At the r²SCAN level, Ag substituting for Mo in TiWMo2Si8 (P4/mmm) (1 in 8) shows a substitutional energy of 4.4 eV.
According to r²SCAN, a neutral Co-on-Mn antisite defect in Ca3CoMnO6 (No. 167) (periodic cell with 44 atoms) has a total spin magnetic moment of the cell of 22 Bohr magnetons and a maximum spin magnetic moment on a single atom of 2.743 Bohr magnetons.
According to r²SCAN, V3CrPt4 (I4/mmm) (remark: doubtful) has a V/N of 14 Å^3/atom.
According to BEEF-vdW, a neutral Hf vacancy in Hf3VC4 (No. 221) (periodic cell with 32 atoms) has a density of states within about 0.4 eV of the Fermi energy of 0.228 states/eV per atom.
At the HSE06 level, the Zr2TiAl(110) surface (No. 225) (7.2 Å thick) (remark: doubtful: it includes the strain energy of another functional's geometry) shows a surface energy per unit area of 1.8 J/m².
At the MS0 level, MoGe2 (P6222) (remark: doubtful: it includes the strain energy of another functional's geometry) shows a formation energy per atom of -0.2 eV atom⁻¹.
At the PET-OMat-S (machine-learned potential) level, the Hf2ZrCN2(010) surface (No. 71) (11.4 Å thick) shows a surface energy per unit area of 1.3 J/m².
According to LDA, the AgInGeO4(100) surface (No. 82) (8.1 Å thick) has a calculated band gap E_g of 1.0 eV.
At the r²SCAN level, NbCoP (No. 189) shows a cell parameter a of 6.033 Å, a c lattice constant of 3.630 Å, a crystal density of 7.959 g/cm3, a mean NN distance of 2.346 Å and a minimum atomic pair distance r_min of 2.271 Å.
According to r2SCAN+rVV10, N substituting for B in CaB12Sn (Fm-3m) (1 in 48) has a substitutional energy of 1.7 eV.
At the LDA level, the Y3PdAl3Si2(10-10) surface (No. 189) (11.8 Å thick) shows a density of states within about 0.2 eV of the Fermi energy of 0.325 states/eV per atom.
At the PBEsol level, a neutral Al vacancy (4-fold site) in LaAl3Si (I4mm) (25-atom cell) shows a density of states within about 0.4 eV of the Fermi energy of 0.476 states/eV per atom.
According to r²SCAN, the (001) surface of BaTiO3 (C2/c) (5.9 Å film) has an E_vac − E_VBM of 5.7 eV.
At the r2SCAN+D3(BJ) level, the (100) surface of YSc2N3 (Cmcm) (5.7 Å film) shows a conduction band minimum below the vacuum level of 2.1 eV.
According to PBEsol, SrAg5Se4 (No. 71) has a V/N of 23 Å^3/atom.
According to PBEsol, the Rh2Pt(100) surface (No. 62) (10.8 Å thick) has a density of states within about 0.2 eV of the Fermi energy of 1.733 states/eV per atom.